Calculated properties

[r2SCAN+rVV10] GaGeSe3 (space group No. 162), at 300 K: lattice thermal conductivity (a) = 2.9 W/(m K), lattice thermal conductivity (b) = 2.9 W/(m K), lattice thermal conductivity (c) = 1.1 W/(m K)